Computed values

According to ωB97X-D3(BJ), the gas-phase insertion CoCl2 + SiCl2 → Co(SiCl3)Cl (remark: a ground state's spin is unsure) has a Hirshfeld (stockholder) charge of cobalt in the product of 0.47 e and a Hirshfeld (stockholder) charge of silicon in the product of 0.18 e.
At the r²SCAN+rVV10 level, the reaction Ga-O-H* + SiH(NMe2)3 → Ga-O-SiH(NMe2)2* + HNMe2 (next cycle's ligand exchange; following O-H* + GaMe3 → O-GaMe2* + CH4 and then O-GaMe2* + H2O → O-GaMe(OH)* + CH4 and then O-GaMe(OH)* + H2O → O-Ga(OH)2* + CH4; the grafted Ga is bonded to one O and one OH of the surface) on α-cristobalite SiO2(101) with 4.9 single silanols per nm² (1.63 nm² cell) (remark: not checked against measurements; includes a rearrangement of the surface; the starting surface has a lower form) shows a reactant adsorption energy (negative if bound) of -1.30 eV.
At the r²SCAN+rVV10 level, InMe3 adsorbed on Co(0001), with a full layer of H in fcc hollows (molecular adsorbate, areal density 1.19 nm⁻²) shows a deformation energy of the substrate of 0.01 eV, a distortion energy of the adsorbate, E_dist,ads of 0.05 eV, an interaction energy of the deformed adsorbate and surface of -0.74 eV and a change in nonlocal dispersion energy on adsorption of -0.45 eV.
According to rev-vdW-DF2, the reaction Zr(CH3CH(CH2)CH3)Cp2Cl* → ZrCp2Cl* + CH3CH(CH2)CH3* on Al-terminated D023-ZrAl3(110) (remark: the saddle is mainly another motion than the bond's breaking) has a zirconium-carbon distance in the activated complex (bond being broken) of 2.75 Å, a rigid-slab imaginary frequency at the first-order saddle point, given as a positive number of 27 cm^-1, a net Bader charge of the adsorbate at the transition state of -0.56 e and a ΔE_ZPE‡ for the forward reaction of -0.02 eV.
According to PBE0-D3(BJ)/SMD//B3LYP-D4, the aqueous cleavage of the Sn-O bond of Sn(CH3)(OH)2-OSn(OH)2CH3 (a cluster model of a tin-oxo resist) by H3PO4 (3 further explicit waters, etchant at 1 mol/L, a path on which the metal first binds the new group) (remark: this method missed its lab check; no saddle was found, so a constrained structure stands in for it; includes the metal's uptake of water; the metal may hold too few waters; forms with a further bridge, which can be much lower, were left out) has a G(TS2) − G(separated reactants) for the Sn–O bond-breaking step at 25 °C of -25.9 kJ mol⁻¹.
At the r²SCAN with a full core hole level, a hydroxyl's O at interstitial H (charge +1) in In-Ga-Zn oxide (amorphous, 5:1:3 metal atomic ratio) (remark: such values missed their lab check; a learned potential made the glass; some sites aren't minima in HSE06; some sites include a lasting rearrangement of the glass) shows an O K-edge XAS center-of-mass shift vs. the same atom with no defect (avg. of 25 sites) of 1.03 eV, a first-moment (centroid) shift ΔE of the O K-edge absorption versus the same atom in the defect-free host, lowest of 25 sites of 0.31 eV, a maximum signed shift among 25 sites of the O K-edge NEXAFS centroid from that of the same atom in the defect-free cell of 1.46 eV, a 1σ spread in the O K-edge centroid shift across 25 sites of 0.25 eV, a shift in the centre of gravity of the O K-edge absorption with respect to the same atom in the absence of the defect, mean across the 8 sites with 2 In and 1 Zn bonded neighbours of 0.81 eV and an O K-edge NEXAFS centroid shift from the defect-free reference at the same atom, averaged over 7 sites with 3 In nearest neighbors of 1.17 eV.
According to PBE0-D3(BJ) on r²SCAN+rVV10 geometries, the reaction As-Se + NH3 → As-NH2 + H-Se of one molecule with one As-Se bond in amorphous As2Se3 (at one 2.5 Å bond picked as typical, with the attacked As bonded to 3 Se, and the leaving Se to 2 As at an angle of 88° to the bond) (remark: not checked against measurements; a learned potential made the glass) has a relative energy ΔE of the reactant complex (free gas + empty glass = 0) of -0.08 eV.
At the rev-vdW-DF2 level, an ordered monolayer of the alkyne C20H38 (R-C≡CH → RCC* + ½ H2, R = octadecyl) on adsorbate-free Ta(110) surface (grafting density 4.35 molecules/nm², 1 per simulation cell) shows a number of gauche defects in the tails of 0 per cell, a mean molecule–substrate bond count of 6 per molecule and a mean C_ads–Ta_surf bond length of 2.24 Å.
According to rev-vdW-DF2//r²SCAN+rVV10, the reaction Zr* + 4 F* + CH4(g) → Zr vacancy + ZrF3(CH3)(g) + HF(g) at a top Zr atom (originally bonded to 6 F; already out on the surface, 6.4 Å from its lattice site) on fluorinated monoclinic ZrO2(-111), with 18.0 F per nm² (in a rebuilt form of the surface, 1.33 nm² cell) (remark: r2SCAN+rVV10 missed its lab check on which materials etch; the surface has many rebuilt forms, and lower ones may exist; the surface is metastable, as it has a lower form) has an overall reaction energy per atom removed of 4.34 eV.
At the HSE level, a zirconium-for-gallium substitution in gallium arsenide (GaAs) (spin magnetic moments of 0 and 1 μB in charge states +1 and 0, respectively) (remark: such values missed their lab check) shows a Franck–Condon relaxation energy in charge state +1 after a vertical transition from charge state 0 of 0.09 eV, a Huang–Rhys factor in charge state +1, starting from the geometry of charge state 0 of 4.4, a ħω_eff, charge state q = +1, along the +1/0 configuration coordinate of 19 meV, a Franck–Condon relaxation energy in charge state 0 after a vertical transition from charge state +1 of 0.09 eV, a Huang–Rhys factor in charge state 0, starting from the geometry of charge state +1 of 4.3 and a ħω_eff, charge state q = 0, along the +1/0 configuration coordinate of 19 meV.
At the r²SCAN+rVV10 level, Bi_2 on W(110)-(2×1)-O (0.5 ML, threefold hollow sites) (lowest-energy structure found, unreacted with the surface) (remark: this method missed its lab check) shows a −E_form per atom of the adsorbed cluster, relative to isolated adatoms (positive = stable) of -0.04 eV, a binding energy of one atom to the rest of the adsorbed cluster, relative to an isolated adatom (positive if bound) of -0.07 eV and a binding energy per atom relative to free atoms (positive = bound) of 2.97 eV.
At the LAK on r²SCAN geometries level, an H atom (neighbours Zn at 1.66 Å (which has 3 O), Zn at 1.68 Å (3 O); nearest O at 2.60 and 2.76 Å) at interstitial H (charge -1; as H on metal; nearest metals Zn at 1.7 Å, Zn at 1.7 Å, Zn at 2.9 Å, Zn at 3.1 Å and Zn at 3.2 Å) in amorphous In-Zn mixed oxide with a molar In-to-Zn ratio of 1:5 (remark: such values missed their lab check, which had only other elements; a learned potential made the glass; usually not the lowest form at this charge) shows an electric quadrupole coupling constant C_Q of the ²H nucleus of 0.058 MHz and an electric-field-gradient (EFG) asymmetry η of 0.56.